Simulation summary

| Compound | Symmetry | Case | Theory | Remark | Conduction-band effective mass [m_e] | lab value |
|---|---|---|---|---|---|---|
| cotunnite (plumbous chloride) | Pnma | +3% biaxial strain parallel to (001) | PBEsol | doubtful | 1.23 | - |
| AlB3N4 | C2/m | +1% biaxial strain parallel to (001) | AM05 | - | 0.80 | - |
| CoAl2O4 | Fd-3m | -3.6% uniaxial strain along [110] | r²SCAN | doubtful | 3.96 | - |
| GaN2Y | P-4m2 | - | r²SCAN | - | 0.24 | - |
| ordered Zn3Mo0.5W0.5N4 | Pm | +1% biaxial strain parallel to (010) | PBEsol | doubtful | 1.53 | - |
| zirconium(IV) iodide (ZrI4) | P-43m | biaxially strained by +2% in the (001) plane, cell otherwise fixed | mBJ | doubtful | 2.42 | - |
| orthorhombic magnesium silicon nitride | - | - | PBE | - | 0.35 | - |
| B2NP | P-6m2 | at 1.5 GPa | vdW-DF | - | 0.16 | - |
| ordered In0.8Al0.2P | R3m | under uniaxial strain of -1% in the [0001] direction | PBEsol | - | 0.08 | - |
| yttrium monoaluminate (YAlO3) | I4/mcm | - | AM05 | - | 0.66 | - |
| HfN8Si5 | Pm | +1.2% biaxial strain parallel to (001) | PBEsol | doubtful | 0.79 | - |
| boron nitride (BN) | P63/mmc | +0.5% biaxial strain parallel to (0001) | non-SCC DFTB+LJ (tight binding) | - | 0.62 | - |
| bismuth sesquioxide (Bi2O3) | Fd-3m | - | rev-vdW-DF2 | - | 0.59 | - |
| ZrSiC2 | P3m1 | - | PBEsol | doubtful | 0.64 | - |
| γ-Si3N4 | Fd-3m | - | LDA | - | 0.39 | Si3N4 (amorphous): electron mass 0.5 m_e (film, approximate value) |
| Ag3AsS3 | C2/c | - | PBE+D3 | - | 0.97 | - |
| magnesium chromite (MgCr2O4) | Cmc21 | under uniaxial strain of +0.5% in the [001] direction | PBE | - | 2.03 | - |
| O8SiTi3 | P2/m | - | PBE | - | 0.98 | - |
| ClLiPY | R3m | +0.75% biaxial strain parallel to (0001) | AM05 | - | 0.79 | - |
| Ca2MgZn3O6 | R3 | - | PBEsol | - | 0.25 | - |
| dicesium oxide (Cs2O) | R-3m | - | vdW-DF2 | doubtful: it relaxed to a cell whose proportions differ from the given one's by over 8% | 0.31 | - |
| Ge4SSe3 | Cc | - | PBE | - | 0.24 | - |
| Cl3LiTl | Fm-3m | - | rSCAN | - | 0.28 | - |
| ordered In0.5Ga1.5O3 | Cm | at 4.5 GPa | LDA | - | 0.22 | - |